Calculated properties

crystal  space group  case  functional  result
YZrIrO6  P21/c  -  r²SCAN  calculated band gap 0.6 eV
NiHfSe4  P2  treated as non-magnetic  r2SCAN+rVV10  formation energy -0.9 eV/atom